DFT results

Task: estimate the a photovoltaic cell's simulation (drift-diffusion, with HSE06's gap and AMSET on r²SCAN's bands) result for BiSbS3 (Pnma).
Answer: laser power converter efficiency at a wavelength of 638 nm 34.4 %, fill factor (FF) under a 638 nm laser 80 %, short-circuit responsivity under a 638 nm laser 491 mA/W and PV cell open circuit voltage under laser light (λ = 638 nm) 0.88 V

Q: What does a photovoltaic cell's simulation (drift-diffusion, with HSE06's gap and AMSET on r²SCAN's bands) give for CuGa₂PS₂ (I4̄m2) (light: 638, lifetime: 1, gap: HSE06, bands: semilocal)?
A: The laser power converter efficiency at a wavelength of 638 nm is 46.8 %, the PV cell open circuit voltage under laser light (λ = 638 nm) is 1.15 V, the short-circuit responsivity under a 638 nm laser is 498 mA/W and the fill factor (FF) under a 638 nm laser is 82 %.